Ta2Ni3PdAu2 (space group C222) | BEEF-vdW | density of states within about 0.4 eV of the Fermi level: 0.768 states/eV per atom | energy of mixing from TaPd2Au and TaNi2Au in the I4/mmm structure: 28.24 meV/atom
Zr2PtPdGa2(11-20) (space group #187), 11.2 Å film | r2SCAN+SOC (remark: doubtful: it includes the strain energy of another functional's geometry) | surface energy: 1.88 J/m²
Na2ZrSe3 (space group C2/m), Mg substituting for Na (site 1 of 3), 1 in 12 | RS-DDH | calculated widest gap near the Fermi level: 1.386 eV | largest spin moment on one atom: 0.135 μB
NaPoSe2(0 0 1) (space group #141), 11.9 Å film | r²SCAN | mean distance to the nearest neighbour: 2.820 Å | distance between the film's outermost nuclei: 9.292 Å | shortest distance between two atoms: 2.650 Å
Hf3ZrIn3 (space group #176), point defect Zr_i^0, 28-atom cell | r2SCAN+SOC | density of states within about 0.4 eV of the Fermi level: 0.679 states/eV per atom
lacunar spinel Ti4GaS8(0 0 1), 14.8 Å film | r²SCAN | calculated band gap: 0.00 eV
MnFePd2Ni4 (space group #6), point defect Pt_Pd (site 2 of 4), 12.5% Pt | AM05 | density of states within about 0.4 eV of the Fermi level: 0.861 states/eV per atom | spin polarisation near the Fermi level: -21.48 % | net spin moment of the cell: 38.45 μB | largest spin moment on one atom: 3.533 μB
KHSe3(0 0 1) (space group #2), 12.6 Å film | HSEsol | electron affinity: 3.62 eV
Co2HfSi2 (space group #139), point defect Al_Si, 1 in 10 | r²SCAN | substitution energy: 1.10 eV
Pt8Al, thin (100)-oriented layer, about 8 Å thick ({110} on the underlying cubic axes), with Pd for the outermost Pt | rev-vdW-DF2 | work function: 5.02 eV
SrCaAuAg(1 1 0) (space group #216), 7.9 Å film | HISS (remark: doubtful: it includes the strain energy of another functional's geometry) | surface energy: 0.52 J/m²
ordered Cd0.25Mg0.625Zn0.125Te (space group #38) | SCAN (remark: doubtful: it includes the strain energy of another functional's geometry) | energy of mixing from CdZn3Te4 and CdMg3Te4 in the Pmm2 structure: 5.726 meV/atom